Computed values

(SF6)(F2) (C2/m), (010) surface; r2SCAN+rVV10; surface energy 0.09 J/m²
Ag8Hg3RhSe8Sn4Te8 (C2, monoclinic); r2SCAN+rVV10; net magnetic moment μ 0.00 μB/atom
Hg5Pd3Te2Y2 (Amm2, orthorhombic), (001) slab, slab: large; RPBE; Ead of O using RPBE 2.55 eV; OOH adsorption energy (RPBE) 4.23 eV; energy of adsorption of O minus that of OOH using the Hammer–Hansen–Nørskov revised PBE (RPBE) functional -1.68 eV
ringwoodite (magnesium orthosilicate), (211) slab; DFT-r2SCAN; surface energy 1.78 J/m²
Ba3O19V6 (P1, triclinic), neutral missing vanadium atom, V-rich limit; DFT-r2SCAN; defect formation enthalpy ΔHf 10.81 eV
NbO2F (niobium dioxyfluoride) (P3121, trigonal); r2SCAN+rVV10; formation enthalpy -3.11 eV/atom
La4O28Rb4ReSbTa6 (P1, triclinic); r2SCANh; calculated band gap in the presence of spin-orbit coupling 1.64 eV; ρ 6.80 g/cm^3; signed distance to the hull of all other phases (positive above) 44 meV atom⁻¹
ordered Sc1.5In0.5N (P63/mmc, hexagonal); r2SCAN+rVV10; volume 15.0 Å3/atom